Simulation summary

At the optB88-vdW level, Sr₆AgIn (C2/m, no. 12) shows a density of states within about 0.4 eV of the Fermi level of 0.958 states/eV per atom.
According to r2SCAN+D3(BJ)-ATM+SOC, Zr₂AlC (Cmcm, no. 63) has a density of states within about 0.4 eV of the Fermi level of 0.351 states/eV per atom.
According to OFR2, a neutral C vacancy (site 4 of 5) in Zr2Ta4C5Si (Pm) (24-atom cell) has a density of states within about 0.4 eV of the Fermi level of 0.341 states/eV per atom.
According to LDA, the Cd_Cu defect (site 1 of 2) in AuCu₃ (I4/mmm, no. 139) (1 in 24) has a density of states within about 0.4 eV of the Fermi level of 0.281 states/eV per atom.
According to r2SCAN, the La_W defect in WAlO₄ (Cmmm, no. 65) (1 in 4) (remark: doubtful: the average over energy may be far from the value at the Fermi level itself, and can even change the other way) has a density of states within about 0.4 eV of the Fermi level of 0.119 states/eV per atom.
According to SG4, the Pt_Pd defect in Pd₂In₃ (P-3m1, no. 164) (1 in 12) has a density of states within about 0.4 eV of the Fermi level of 0.282 states/eV per atom.
At the PBEsol level, the V_Pt⁰ defect in La₄PtZn₃ (P4/mmm, no. 123) (32-atom cell) shows a density of states within about 0.4 eV of the Fermi level of 0.942 states/eV per atom.
According to PBEsol, Nb₂GaC MAX phase (P6₃/mmc, no. 194) has a density of states within about 0.4 eV of the Fermi level of 0.392 states/eV per atom.